Computed values

Within PBEsol, CdK2Cs2P2 in R-3m is found to have a calculated minimum direct energy gap of 1.000 eV.
Within PET-OMAD-S (machine-learned potential), PdSi2 in Fm-3m is found to have a heat of formation of -0.29 eV/atom.